DFT results

| crystal | space group | system | theory | electron affinity χ [eV] |
|---|---|---|---|---|
| orthorhombic cadmium zinc sulfide (CdZn₄S₅) | No. 44 | (100) surface plane, 7.7 Å slab | r2SCAN | 3.58 |